DFT results

zinc-blende AlAs in F-43m, cubic, aluminum vacancy next to an oxygen dopant on an arsenic site (V_Al–O_As), charge 0, C3v symmetry, local vibrational mode: the 3rd highest of 5, mostly of atoms other than the defect's O, 2-fold degenerate, in a phonon gap / DFT-r2SCAN (remark: the ground state's spin is unsure) / proportion of the vibrational mode's kinetic energy carried by an Al neighbour 1.92 Å away from the O of the defect (greatest share of 3 such neighbours): 0.12 / fractional contribution to the mode's kinetic energy from the 2nd largest contributor of 3 aluminum atoms 1.92 Å from the defect's oxygen: 0.11 / fractional contribution to the mode's kinetic energy from the 3rd largest contributor of 3 aluminum atoms 1.92 Å from the defect's oxygen: 0.11 / modal KE fraction (nearby Al, maximum of 4 values): 0.06 / squared amplitude of the normalised mass-weighted eigenvector on a nearby Al atom (2nd largest value among 4 such atoms): 0.05 / fraction of the mode's kinetic energy on a nearby Al atom (3rd largest contribution among 4 such atoms): 0.04
a single Co adatom on Co(0001) with Bi in a quarter of its top layer / transition-state theory on RPBE (remark: not checked against measurements; the adatom is metastable, as it's lower once it enters or rearranges the surface; the added element's arrangement is assumed; the prefactor is assumed, and may be tenfold off) / atomic exchange rate per path, adatom with surface atom, at 25 °C: 320 s⁻¹ / atomic exchange rate per path, adatom with surface atom, at 100 °C: 31000 s⁻¹ / atomic exchange rate per path, adatom with surface atom, at 250 °C: 5.7e+06 s⁻¹ / atomic exchange rate per path, adatom with surface atom, at 400 °C: 1e+08 s⁻¹
the transition state of the gas-phase abstraction Ru(EtCp)2 + F → Ru(cyclo[C(CHCH3)CHCHCHCH])(EtCp) + HF, doublet path / ωB97X-D3(BJ) / magnitude of the imaginary vibrational frequency: 1473 cm^-1 / Ru–F bond length (additional bond between the reactants): 2.70 Å / MBO(Ru–F) for the additional bond between reactants 1 and 2: 0.18 / net Hirshfeld charge on the first reactant moiety: 0.32 e / net spin population on the first reactant fragment: 0.88
NbB2 in P6/mmm, hexagonal, palladium diffusion by exchange with a vacancy, substituting for Nb, as a complex with a vacant Nb site / optB86b-vdW on r2SCAN geometries (remark: not checked against measurements; an upper bound; activation energies built on it missed their lab check) / in-plane migration barrier, (001) plane: 4.90 eV / upper bound on the barrier to 3D long-range migration, E_m: 7.82 eV / energy of the highest solute–vacancy exchange transition state above the lowest-energy solute–vacancy pair: 0.65 eV
HCOOH* → CHOH* + O* on Ru(10-15) precovered with 8.9 CO/nm², 1.35 nm² of surface per periodic cell / harmonic transition-state theory on rev-vdW-DF2 (remark: this method missed its lab check on clean surfaces' barriers; the barrier may be too high, as the path starts above the reactants' lowest state; the layer rearranges into a higher form than its reference, and a lower one may exist; the search may have missed a lower arrangement of the layer) / log10 of the unblocked reaction probability per gas-surface encounter at 300 °C (no blocking by the layer): -8.2
amorphous oxide with a metal composition of In:Ga:Zn = 1:2:1, In atom (bonded to 5 O; 3.59 Å from the defect) at an O vacancy holding two H (charge 0; as two H on metals; the missing O was bonded to 2 Ga and 1 Zn; nearest metals Ga at 1.7 Å, Zn at 2.6 Å, Ga at 2.6 Å, Ga at 3.1 Å and Ga at 3.1 Å) / DFT-r2SCAN (remark: such values missed their lab check, which had only other elements; a learned potential made the glass; includes a lasting rearrangement of the glass) / ¹¹⁵In quadrupolar coupling constant C_Q: -110 MHz / asymmetry parameter η of the electric field gradient tensor: 0.83
InSb (F-43m) with C replacing 6.25% of the Sb atoms (9.0×10²⁰ cm⁻³), periodically arranged neutral impurities, cell dimensions from r2SCAN+rVV10 for the undoped crystal, no spin-orbit interaction / TASK on r2SCAN geometries (remark: not checked against measurements) / shift of the lowest split CBM level upon doping: -0.360 eV / spectral weight of the lowest CBM-derived level: 87 % / conduction band edge shift ΔE_c on doping (second-lowest split level): 1.931 eV / fraction of conduction-band-edge spectral weight in the second lowest of the split levels: 10 %
P42/nmc tetragonal Hf0.25Zr0.75O2, Ba on 3.12% of cation sites, compensating O vacancies on 1.56% of O sites, fully relaxed, single Zr24Hf7BaO63 SQS / DFT-HSE06 (remark: not checked against measurements; the tetragonal cell is distorted, and is tetragonal only on average) / smallest of the three pseudocubic lattice parameters: 5.110 Å / b_pc (a_pc ≤ b_pc ≤ c_pc): 5.110 Å / largest pseudocubic lattice parameter: 5.221 Å
gas-phase ligand exchange between RuOF4 and SiH(CH3)3 to form RuH(O)F3 and SiF(CH3)3 / ωB97X-D3(BJ) / Si-F distance (new bond, second product): 1.62 Å / BO_Mayer(Si–F) of the new bond in product 2: 1.07 / Si Hirshfeld charge (product 2): 0.45 e
monoclinic (P21/c) HfO2 where Gd occupies 12.5% of the cation sites and F occupies 6.25% of the anion sites, fully relaxed, single Hf28Gd4O60F4 SQS / r2SCAN+rVV10 (remark: not checked against measurements) / tr(ε_∞)/3: 4.40
wurtzite ZnO in P6_3mc, hexagonal, oxygen vacancy next to a silver dopant on a zinc site (V_O–Ag_Zn), charge 0, spin 1/2, about Cs symmetry, nucleus: O with 4 Zn at 1.93 to 1.99 Å, 3.13 Å from the atom with the most spin / DD-PBE0 on HSE06 geometries (remark: this charge is never the stable one) / isotropic hyperfine parameter a for ¹⁷O: -15.4 MHz / ¹⁷O dipolar hyperfine coupling T (A∥ = a_iso + 2T): -5.70 MHz / oxygen-17 quadrupole coupling constant (QCC): -0.90 MHz / net spin within the atom's Voronoi cell: 0.034 electrons
In-Ga-O in the amorphous phase (In:Ga at. ratio 1:5), Ga atom (bonded to 5 O at 1.88 to 2.00 Å), sample 7, generated by quenching, no defect introduced / r2SCAN with semicore states (remark: such values missed their lab check; a learned potential made the glass) / ⁷¹Ga C_Q: 4.1 MHz